{"formula": "a-HfO2 with a surface OH coverage of 6.7 per nm²", "case": "reaction O-[C3H9Si]* + HfCl4 → O-HfCl3* + [C3H9Si]Cl at a full inhibitor layer of (dimethylamino)trimethylsilane (bound by SiMe3(NMe2) + H* → SiC3H9* + C2H7N; 2.5 per nm²), less one molecule per cell,, 1.19 nm² cell", "xc": "r2SCAN+rVV10", "remark": "not checked against measurements; one patch of a glass that a learned potential made", "transition-state energy referenced to the reactants at infinite separation [eV]": -0.13, "reaction barrier from the adsorbed state [eV]": 2.28, "energy of the adsorbed products relative to the separated reactants [eV]": -1.19, "ΔE, separated reactants → separated products [eV]": -0.52}
{"formula": "transition state for gas-phase ligand exchange between TaCl5 and Al(C2H5)3 to give Ta(C2H5)Cl4 and Al(C2H5)2Cl", "case": "singlet path, step 2 of 2", "xc": "ωB97X-D3(BJ)", "Al-Cl bond distance (bond that forms during the reaction) [Å]": 2.19, "Mayer bond order of the Al–Cl bond formed in the reaction": 0.83}
{"formula": "free pair of neutral lithium and antimony atoms", "case": "lowest electronic state found, head-on collision, by centre-of-mass energy", "xc": "scalar-relativistic CCSD(T)", "remark": "not checked against measurements", "r_min at 1000 eV [Å]": 0.3345, "r_min at 3000 eV [Å]": 0.2021}
{"formula": "adsorbed CH2N(CH)CHC on the Ni-terminated (100) surface of δ-Ni2Si (axis convention b < a < c)", "xc": "rev-vdW-DF2", "sum of net atomic Bader charges over the adsorbate [e]": -1.30, "ΔWF on adsorption, 1.05 nm² per adsorbate [eV]": -0.39, "highest harmonic vibrational frequency of the adsorbate [cm⁻¹]": 3054}
{"formula": "amorphous InGaZnO4", "case": "O atom (bonded to 1 In, 2 Ga and 1 Zn; to 3 In and 1 Ga without the defect; 1.86 Å from the defect) at an O vacancy holding one H (charge -1; as H on metal; the missing O was bonded to 3 In and 1 Ga; nearest metals Ga at 1.5 Å, Zn at 1.9 Å, Ga at 2.2 Å, Zn at 3.2 Å and Ga at 3.3 Å)", "xc": "DFT-r2SCAN", "remark": "not checked against measurements; a learned potential made the glass; metals trap two of the electrons, and in HSE06 such forms are almost never as stable as charge +1; without the cell's charged background, about 0.2 eV higher per unit of positive charge; with the core hole its sign may differ", "initial-state O 1s core-level binding energy shift relative to the O average in the defect-free film [eV]": 0.48, "O 1s binding energy shift in the initial-state approximation, relative to the same atom without the defect [eV]": 0.29}
{"formula": "gaseous Mo(NtBu)Cl", "case": "name: (tert-butylimido)chloromolybdenum", "xc": "binary-encounter-Bethe (BEB) theory on Hartree-Fock orbitals with an ωB97M-V threshold", "remark": "not checked against measurements; Hartree-Fock's electronic state may differ from DFT's", "peak total electron-impact ionisation cross-section [Å²]": 19.7, "electron energy E_max at peak ionization cross section [eV]": 74}
{"formula": "ZrO2", "sg": "Pca21", "case": "Si on Zr's site, with the pure elements as reservoirs", "xc": "rev-vdW-DF2 with HSE06 band edges", "remark": "not checked against measurements", "midgap formation energy [eV]": 4.34, "equilibrium charge state for a mid-gap Fermi level [e]": 0.00}
{"formula": "one I atom filling a single Al vacancy in the top atomic layer of the Al-terminated (100) facet of RuAl", "xc": "rev-vdW-DF2", "remark": "this method missed its lab check on pure metals; metastable, as the impurity lies lower away from the site", "ΔE for host + HI(g) → host with I replacing one Al + ½ H2(g) + Al(s) [eV]": 1.02, "E_seg (vs. equivalent site 5.8 Å deep, negative when this site is preferred) [eV]": -2.03}
{"formula": "N at the Σ3 (111)[1-10] symmetric tilt grain boundary (coherent twin) in fcc Cu", "case": "1.51 solute atoms per nm²", "xc": "DFT-PBEsol", "remark": "the same calculation in r2SCAN missed its lab check", "ΔE_seg of the lowest-energy segregation site vs. the most stable bulk Cu site (negative = favourable) [eV]": -0.09}
{"formula": "C in-diffusion at Si-terminated CoSi2(111)", "case": "2.0 C atoms/nm², from its most stable site up to 2.58 Å deep to that 2.58 to 5.16 Å deep", "xc": "r2SCAN+rVV10 on rescaled rev-vdW-DF2 geometries", "remark": "not checked against measurements; the thin clean slab is slightly more stable with its upper planes slid; the saddle leads to a state with a displaced host atom", "overall classical barrier height (ZPE excluded) [eV]": 1.75}
{"formula": "H⁻ production by DEA to gas-phase ZrH2F2 with ZrHF2 as the neutral fragment", "xc": "r2SCAN-D4//ωB97X-D3(BJ)", "remark": "not checked against measurements", "thermodynamic threshold (T = 0 K) [eV]": 2.38}
{"formula": "I-transfer step from adsorbed AlHI2 to the Mo(110) surface, AlHI2* → AlHI* + I*", "xc": "harmonic transition-state theory on RPBE//rev-vdW-DF2", "remark": "a bond is so stretched that an adsorbate may be little more than its pieces", "decadic logarithm of the forward rate coefficient in s⁻¹ at 200 °C": 10.8, "decadic logarithm of the forward rate coefficient in s⁻¹ at 300 °C": 11.1, "decadic logarithm of the forward rate coefficient in s⁻¹ at 400 °C": 11.3}
{"formula": "amorphous Ga-Zn-O with Ga:Zn = 1:1", "case": "Ga atom (bonded to 4 O; 3.73 Å from the defect) at an O vacancy holding one H (charge -1; as H on metal; the missing O was bonded to 2 Ga and 2 Zn; nearest metals Ga at 1.5 Å, Ga at 1.6 Å, Zn at 1.9 Å, Zn at 2.4 Å and Zn at 2.9 Å)", "xc": "LAK on r2SCAN geometries", "remark": "such values missed their lab check; a learned potential made the glass; metals trap two of the electrons, and in HSE06 such forms are almost never as stable as charge +1", "⁷¹Ga quadrupolar coupling constant C_Q [MHz]": 22.7}
{"formula": "free pair of neutral vanadium and indium atoms", "case": "lowest electronic state found, relative to the separate atoms", "xc": "scalar-relativistic LDA", "remark": "not checked against measurements", "interaction energy at a separation of 1.2 Å [eV]": 64.76, "interaction energy at a separation of 1.3 Å [eV]": 42.37, "interaction energy at a separation of 1.4 Å [eV]": 27.62, "interaction energy at a separation of 1.5 Å [eV]": 17.93, "interaction energy at a separation of 1.6 Å [eV]": 11.51, "interaction energy at a separation of 1.8 Å [eV]": 4.025}
{"formula": "3C-SiC", "sg": "F-43m", "case": "interstitial Ni", "xc": "r2SCAN with HSE06 band edges", "remark": "a lower state may be missing; such peaks were too low in GaN", "luminescence peak if a centre of charge +1 captures an electron radiatively [eV]": 1.34}
{"formula": "the intrinsic stacking fault on (111) in a random fcc Al0.917Mg0.083 alloy", "case": "without segregation", "xc": "DFT-r2SCAN", "remark": "this method missed its lab check", "planar fault energy [mJ/m²]": 157}
{"formula": "second transition state in the aqueous cleavage of the Si-H bond of Si(OH)F2-H by HF2⁻", "case": "3 further explicit waters, etchant at 1 mol/L, associative path; at this point: Si-F forms and H transfer", "xc": "B3LYP-D4/C-PCM", "Si(central)–H(leaving) bond length [Å]": 1.483, "magnitude of the imaginary frequency ν‡ [cm⁻¹]": 224, "silicon–fluorine separation along the forming bond [Å]": 2.240, "angle between the forming bond and the leaving-group bond [deg]": 78}
{"formula": "a shorted capacitor of wurtzite AlN (0001) between Ir(110) electrodes", "case": "8 cation planes thick, fcc Ir strained to fit the film, abrupt single-domain model, planes counted from the interface that the polarization points away from", "xc": "r2SCAN+rVV10", "remark": "not checked against measurements", "DOS(E_F) of cation plane 1 [per eV per cation]": 0.016, "DOS(E_F) of cation plane 2 [per eV per cation]": 0.0012, "DOS(E_F) of cation plane 3 [per eV per cation]": 0.00015, "DOS(E_F) of cation plane 4 [per eV per cation]": 2.5e-05, "DOS(E_F) of cation plane 5 [per eV per cation]": 8.3e-05, "DOS(E_F) of cation plane 6 [per eV per cation]": 0.00074}
{"formula": "NiCl2⁻ + H2O channel of dissociative attachment to NiCl2(OH2) in the gas phase", "xc": "ωB97M-V//ωB97X-D3(BJ)", "remark": "not checked against measurements", "thermodynamic threshold (T = 0 K) [eV]": -2.19}
{"formula": "the gas-phase dissociation SiH(NsBu2) → SiH + NsBu2", "xc": "r2SCAN-D4//ωB97X-D3(BJ)", "remark": "not checked against measurements", "bond dissociation energy D_0 [eV]": 3.74}
{"formula": "wurtzite ZnO", "sg": "P63mc", "case": "As on Zn's site, charge +2, spin 1/2, about C3v symmetry, nucleus: Zn with 4 O at 1.96 to 2.03 Å, 5.13 Å from the atom with the most spin", "xc": "DFT-HSE06", "remark": "this charge is never the stable one", "zinc-67 nuclear quadrupole coupling constant (NQCC) [MHz]": 10.5, "η_Q": 0.00, "spin density integrated over the atom's Voronoi cell [electrons]": 0.002, "local s-channel spin population (PAW-sphere projection) [electrons]": 0.001, "atomic p spin population ρ_p (PAW sphere) [electrons]": 0.001}
{"formula": "amorphous 2:1:1 indium-gallium-zinc oxide", "case": "O atom (neighbours Zn at 1.96 Å (which has 4 O), Zn at 2.23 Å (5 O), In at 2.24 Å (4 O), In at 2.28 Å (6 O); 2.89 Å from the defect) at an O vacancy holding one H (charge +1; as H on metal; the missing O was bonded to 2 In and 1 Ga; nearest metals In at 2.1 Å, In at 2.4 Å, Zn at 2.6 Å, Ga at 2.7 Å and Zn at 3.1 Å)", "xc": "r2SCAN ΔSCF", "remark": "not checked against measurements; a learned potential made the glass; without the cell's charged background, about 0.2 eV higher per unit of positive charge", "O 1s core-level binding energy shift relative to the O average in the defect-free film [eV]": 0.16}
{"formula": "gas-phase electron-impact dissociative ionization GaF3 + e⁻ → F⁺ + GaF2 + 2e⁻", "xc": "CCSD(T)//ωB97X-D3(BJ)", "remark": "not checked against measurements", "thermodynamic threshold (T = 0 K) [eV]": 22.58}
{"formula": "α-GaN", "case": "Ni_i, charge +2, spin 1, about C3v symmetry, nucleus: N with 4 Ga at 2.01 to 2.06 Å and 1 Ni at 2.08 Å, 2.08 Å from the atom with the most spin, mean of 3 alike", "xc": "DFT-HSE06", "¹⁴N HFC principal value A_ii (lowest in magnitude) [MHz]": 6.95, "nitrogen-14 hyperfine interaction tensor eigenvalue with the middle absolute value [MHz]": 7.17, "principal ¹⁴N hyperfine coupling constant of largest magnitude [MHz]": 12.8, "core-polarization contribution to the ¹⁴N isotropic hyperfine coupling constant [MHz]": -1.33}
{"formula": "a 3-layer stack of MoSi2N4 in AbBcBbA BcCaCcB CbBaBbC stacking", "case": "sites lettered from the bottom, anions in capitals", "xc": "HSE06-D3(BJ) on r2SCAN+rVV10 geometries", "remark": "not checked against measurements", "electrostatic potential step Δφ across the slab (vacuum above minus below) [mV]": 126.6, "out-of-plane 2D polarization (positive upward) [pC/m]": 1.121}
{"formula": "amorphous In-Ga-Zn oxide (In:Ga:Zn = 10:1:1)", "case": "O atom (bonded to 3 In; 2.94 Å from the defect) at interstitial H (charge +1; as a hydroxyl; nearest metals Zn at 2.2 Å, In at 2.5 Å, In at 2.6 Å, In at 2.7 Å and In at 2.9 Å)", "xc": "DFT-r2SCAN", "remark": "such values missed their lab check; a learned potential made the glass; the sign means little, as η is near 1", "electric quadrupole coupling constant C_Q of the O-17 nucleus [MHz]": 4.73, "asymmetry parameter η of the electric field gradient tensor": 0.91}
{"formula": "gas-phase dissociative electron attachment e⁻ + IrCp(PH3) → IrCp⁻ + PH3", "xc": "B2GP-PLYP-D3(BJ)//ωB97X-D3(BJ)", "remark": "not checked against measurements", "thermodynamic threshold (T = 0 K) [eV]": 1.41}
{"formula": "near-interface Si_Hf in an a-HfO2/a-InGaZnO4 stack", "case": "2.5 Å into the amorphous HfO2 from interface 2, at a site bonded to 6 O", "xc": "DFT-r2SCAN", "remark": "one site in one model; a metastable level in HSE06; the glass itself may hold the carrier; includes a wider rearrangement of the stack; the same calculation in HSE06 missed its lab check", "(+2/+1) charge transition level above the a-InGaZnO4 VBM [eV]": 0.83}
{"formula": "rutile TiO2 with 4 Zr for Ti in 8 formula units", "case": "one quasi-random cell, stress-free, space group P1, the ideal rutile cell's axes a ≤ b", "xc": "DFT-PBEsol", "remark": "the same calculation in PBEsol on the r2SCAN+rVV10 structure missed its lab check", "aa component of the electronic dielectric tensor": 5.84, "b-axis optical permittivity": 5.83, "electronic (ion-clamped) permittivity along c": 6.80}
{"formula": "ZrO2:(Lu,Nb) in the polar Pca2₁ phase, on 6.25% and 6.25% of cation sites respectively", "case": "stress-free, one quasi-random Zr28Lu2Nb2O64 cell, uniform polarization reversal with oxygen crossing the cation planes, through Pbcm", "xc": "HSE06 on r2SCAN+rVV10 geometries", "calculated VBM–CBM gap (at the transition state) [eV]": 4.75}
{"formula": "elementary step CH3CH2CH2CH2* + * → CH3CH2CH2CH* + H* on Mo3Si(110) with Si termination", "xc": "harmonic transition-state theory on r2SCAN+rVV10//rev-vdW-DF2", "remark": "the same calculation in rev-vdW-DF2 missed its lab check on barriers", "decadic logarithm of the forward rate coefficient in s⁻¹ at 200 °C": 3.0, "decadic logarithm of the forward rate coefficient in s⁻¹ at 300 °C": 4.9, "decadic logarithm of the forward rate coefficient in s⁻¹ at 400 °C": 6.2, "log10 of the reverse rate constant in s⁻¹ at 300 °C, per site at unit coverages": 11.3}
{"formula": "amorphous In-Ga oxide (In:Ga = 3:1)", "case": "O atom (bonded to 4 In at 2.13 to 2.53 Å), defect-free, quenched sample 1", "xc": "HSE06 on r2SCAN geometries", "remark": "such values missed their lab check; a learned potential made the glass", "electric quadrupole coupling constant C_Q of the O-17 nucleus [MHz]": 2.63}